clean anatase TiO₂(101), surface Ti atom (bonded to 5 O, and to C of the adsorbate; 0.8 Å below the adsorbate-free surface's top heavy atom) beside intact adsorbed CO, adsorbed at an areal density of 0.86/nm²
functional: HSE06 ΔSCF on r2SCAN+rVV10 geometries
remark: less sure for a transition metal in a compound
core-level Ti 2p3/2 binding-energy shift (relative to the substrate's own line): -0.07 eV